## nitrogen-doped Hf0.5Zr0.5O2, monoclinic P21/c polymorph, 3.12% anion-site substitution, 1.56% of O sites vacant as compensation, in-plane lattice fixed to the polar phase's (001) plane at +2% biaxial strain, most stable orientation of this phase, one Hf16Zr16O61N2 special quasirandom structure
DFT-PBEsol results
remark: not checked against measurements
calculated energy band gap (counting any defect levels): 3.50 eV

## the reaction Ru(C2H4)F4* → RuF4* + C2H4* on Al-terminated RuAl(100)
optB88-vdW//rev-vdW-DF2 results
remark: this method puts whole depositions too far uphill
Δ_rE for separately adsorbed species: 0.19 eV

## gas-phase ion-pair formation e⁻ + InH2(iPr) → InH(iPr)⁺ + H⁻ + e⁻
r2SCAN-D4//ωB97X-D3(BJ) results
remark: not checked against measurements
thermochemical threshold at 0 K: 8.28 eV

## C impurity at the bcc Mo Σ9 (221)[1-10] symmetric tilt GB, interstitial site, solute coverage 3.36 atoms/nm²
LAK + Landauer transport results
remark: the same calculation in r2SCAN missed its lab check on pure metals' clean boundaries; may not be converged
solute contribution to the specific grain boundary resistance: 0.126 fΩ m²
resistance-area product: 1.07 fΩ m²
1 − T̄ (T̄ = mean electron transmission probability): 55.2 %
area-normalised Landauer conductance, G/A: 0.5155 ×10¹⁵ S/m²

## atomic Si adsorbed on Ru(10-11)
RPBE//rev-vdW-DF2 results
remark: the same calculation in rev-vdW-DF2 missed its lab check
formation energy referenced to gas-phase SiH4 and H2: -1.67 eV

## 3R-molybdenum disulfide, substitutional ruthenium impurity at the molybdenum site (Ru(Mo))
r2SCAN+rVV10 with HSE06 band edges results
remark: less sure for a partly filled d or f shell; a lower state may be missing
E(-/0) - E_VBM: 1.22 eV
E_CBM - E(-/0): 0.21 eV

## amorphous HfO2 film surface with an areal OH density of 6.7/nm², reaction O-H* + Ru(dmpd)2 → O-Ru(dmpd)* + Hdmpd (Ru(dmpd)2 = bis(2,4-dimethylpentadienyl)ruthenium), A = 1.19 nm², P = 10 Pa
transition-state theory on r2SCAN+rVV10 results
remark: this method missed its lab check on sticking probabilities; an approximate top, which may be no true saddle; one patch of a glass that a learned potential made; the saddle may be that of another motion
E_a(from adsorbed state, 250 °C) in the Arrhenius rate law: 1.47 eV
log10 of the prefactor of the reaction from the adsorbed state in s⁻¹ at 250 °C: 12.5
log10 of the surface reaction rate constant relative to the adsorbed state, k in s⁻¹, T = 250 °C: -1.6
log10 of the reverse rate constant in s⁻¹ at 250 °C: 8.9
log10 of the reactive sticking coefficient at 250 °C: -6.3

## clean (110) facet of W, (cyclopentadienyl)tris(dimethylamido)zirconium adsorbed on a full inhibitor layer of aniline (bound by aniline → C6H6N* + ½ H2; 2.0 per nm²), less one molecule per cell,, cell footprint 1.48 nm²
rev-vdW-DF2//r2SCAN+rVV10 results
remark: not checked against measurements
molecular adsorption energy (negative if bound): -1.24 eV